| Formula | Symmetry | System | Theory | Remark | Result |
|---|---|---|---|---|---|
| KAuI4O12 | P1 | Sn substituting for I (site 3 of 4), 8.33% Sn | GGA-PBEsol | doubtful: the cell isn't fully relaxed | total magnetization of the cell 1 μ_B; highest spin moment of any atom 0.212 μ_B |
| LiLa2AuO2Te2 | P-4m2 | neutral Au-on-Te antisite, 32-atom cell | WC | doubtful: the run may have ended in a false, metastable or unconverged electronic or spin state | total magnetization of the cell 0.002 μ_B; highest spin moment of any atom 0.000 μ_B |
| HfGeO4 | C2/c | In substituting for Hf, 1 in 4 | GGA-PBEsol | doubtful: it relaxed to a cell whose proportions differ from the given one's by over 8% | total magnetization of the cell 1 μ_B; highest spin moment of any atom 0.073 μ_B |
| NaAlSe₂ | C2/m, No. 12 | neutral Se-on-Na antisite, 48-atom cell | MS1 | - | total magnetization of the cell 1 μ_B; highest spin moment of any atom 0.380 μ_B |
| AlAs (aluminum arsenide) | - | neutral As vacancy, 54-atom cell | GGA-PBEsol | doubtful: the moment doesn't fit the electron count, so bands are partly filled on this k-mesh | total magnetization of the cell 0.750 μ_B; highest spin moment of any atom 0.036 μ_B |
| GdAlO₃ (gadolinium aluminate) | Imma, No. 74 | N on the O site (5-fold site), 1 in 24 | Hartree-Fock | - | total magnetization of the cell 57 μ_B; highest spin moment of any atom 7.050 μ_B |
| Cs3Cl2Br | P-3m1 | S substituting for Br, 1 in 4 | r²SCAN | - | total magnetization of the cell 1 μ_B |
| Ge₂N₂O | Cm, No. 8 | As on the Ge site, 1 in 12 | r²SCAN | - | total magnetization of the cell 1 μ_B; highest spin moment of any atom 0.235 μ_B |